Calculated properties

Compound; Space group; Functional; Result
ordered BeSe0.25Te0.75; P-4m2; GFN1-xTB (tight binding); "G_Hill 59.63 GPa; E_VRH 145.4 GPa; single-crystal elastic constant C11 176.0 GPa; single-crystal elastic constant C12 24.14 GPa; single-crystal elastic constant C13 58.59 GPa; single-crystal elastic constant C33 142.2 GPa"
W2Ti2Si3Ge; Pm; PET-OMAD-S (machine-learned potential); "G_Hill 68.77 GPa; E_VRH 181.6 GPa; ν_VRH 0.320; vL (polycrystal) 5.476 km s⁻¹; polycrystalline transverse sound velocity 2.817 km s⁻¹; elastic Debye temperature θD 382.0 K"
Sr3Cr2O6; I4/mmm; DFT (PBEsol); "G_Hill 69.65 GPa; E_VRH 175.2 GPa; single-crystal elastic constant C11 226.3 GPa; single-crystal elastic constant C12 83.45 GPa; single-crystal elastic constant C13 64.86 GPa; single-crystal elastic constant C33 207.3 GPa"
KNaCdO2; C2/m; DFT (PBEsol); "G_Hill 20.90 GPa; E_VRH 52.63 GPa; ν_VRH 0.259; vL (polycrystal) 3.995 km s⁻¹; polycrystalline transverse sound velocity 2.278 km s⁻¹"
CdZnHg2STe3; Amm2; PET-OMat-S (machine-learned potential); "G_Hill 14.85 GPa; E_VRH 39.48 GPa; highest zone-center phonon frequency of the computed cell 210.7 cm-1; energy of mixing ΔE_mix (reference states: CdHg3STe3 and CdZn3STe3, both in space group Amm2) 3.184 meV/atom; ν_VRH 0.329; vL (polycrystal) 3.017 km s⁻¹"
GaAl2P2Sb; I-4m2; DFT (PBEsol); "G_Hill 39.23 GPa; E_VRH 99.65 GPa; single-crystal elastic constant C11 133.5 GPa; single-crystal elastic constant C12 29.06 GPa; single-crystal elastic constant C13 53.67 GPa"
Sr6SiO8; Fm-3m; rigid-ion Morse (force field); "G_Hill 47.11 GPa; E_VRH 118.0 GPa; single-crystal elastic constant C11 157.0 GPa; single-crystal elastic constant C12 40.68 GPa; single-crystal elastic constant C44 40.91 GPa; ν_VRH 0.253"
BaIrAsO6; P312; SOGGA; "G_Hill 42.11 GPa; E_VRH 111.7 GPa; single-crystal elastic constant C11 220.9 GPa; single-crystal elastic constant C12 118.4 GPa; single-crystal elastic constant C13 59.11 GPa; single-crystal elastic constant C33 123.3 GPa"
Au2Ga; P63/mmc; PET-OMat-S (machine-learned potential); "G_Hill 13.66 GPa; E_VRH 38.81 GPa; single-crystal elastic constant C11 78.31 GPa; single-crystal elastic constant C12 74.13 GPa; single-crystal elastic constant C13 95.49 GPa; single-crystal elastic constant C33 159.6 GPa"
ScCa2BiO6; R3; SevenNet-0 (machine-learned potential); "G_Hill 55.83 GPa; E_VRH 144.7 GPa; single-crystal elastic constant C11 217.3 GPa; single-crystal elastic constant C12 104.4 GPa; single-crystal elastic constant C13 78.36 GPa; single-crystal elastic constant C33 143.3 GPa"
InZr2Ti; P4/mmm; PET-MAD-S 1.6 (machine-learned potential); "G_Hill 33.28 GPa; E_VRH 88.53 GPa; single-crystal elastic constant C11 142.1 GPa; single-crystal elastic constant C12 44.47 GPa; single-crystal elastic constant C13 71.06 GPa; single-crystal elastic constant C33 125.4 GPa"
VPt3Zn2; P4/mmm; PET-OMat-S (machine-learned potential); "G_Hill 73.88 GPa; E_VRH 195.6 GPa; single-crystal elastic constant C11 323.1 GPa; single-crystal elastic constant C12 89.61 GPa; single-crystal elastic constant C13 148.0 GPa; single-crystal elastic constant C33 246.7 GPa"